| compound | method | remark | result |
|---|---|---|---|
| interface of PbGeO3 with CaGeO3, strained to CaGeO3 (001) | a dielectric-dependent hybrid + spin-orbit coupling | this method failed a lab check: barrier for electrons | electron barrier from the first layer into the second 1.935 eV |
| interface of Zn0.625Mg0.375S0.125Te0.875 with Zn0.0625Mg0.9375S0.4375Te0.5625, strained to ZnTe (001) | HSE06 + spin-orbit coupling | - | electron barrier from the first layer into the second 0.066 eV; hole barrier from the first layer into the second 0.625 eV; computed first layer's gap 2.132 eV; computed second layer's gap 2.823 eV |
| interface of Si0.625Ge0.3125Sn0.0625 with Si0.75Ge0.125Sn0.125, strained to Ge (001) | HSE06 + spin-orbit coupling | - | electron barrier from the first layer into the second -0.021 eV; hole barrier from the first layer into the second 0.015 eV; computed first layer's gap 0.690 eV; computed second layer's gap 0.684 eV |
| GaAs0.5625P0.3125Sb0.125/AlAs0.25P0.75 on GaAs(001) | HSE06 + spin-orbit coupling | - | electron barrier from the first layer into the second -0.385 eV; hole barrier from the first layer into the second 0.901 eV; computed first layer's gap 1.354 eV; computed second layer's gap 1.870 eV |
| interface of AgTaO3 with La0.5Bi0.5Al0.25Sc0.75O3, strained to SrTiO3 (001) | a dielectric-dependent hybrid + spin-orbit coupling | this method failed a lab check: barrier for electrons | electron barrier from the first layer into the second 0.748 eV |
| interface of GaAs1−xPx (x = 0.4375) with GaP, strained to GaP (001) | HSE06 + spin-orbit coupling | - | electron barrier from the first layer into the second 0.014 eV; hole barrier from the first layer into the second 0.441 eV; computed first layer's gap 1.764 eV; computed second layer's gap 2.218 eV |
| Al0.4375Ga0.5625As0.25Sb0.75/Al0.875Ga0.125Sb on GaSb(001) | HSE06 + spin-orbit coupling | - | electron barrier from the first layer into the second 0.275 eV; hole barrier from the first layer into the second 0.128 eV; computed first layer's gap 0.991 eV; computed second layer's gap 1.394 eV |
| PbZrO3/Ba0.5Ca0.5Hf0.75Ti0.25O3 on Sr0.5Pb0.5Hf0.75Ti0.25O3(001) | a dielectric-dependent hybrid + spin-orbit coupling | this method failed a lab check: barrier for electrons | electron barrier from the first layer into the second 0.047 eV |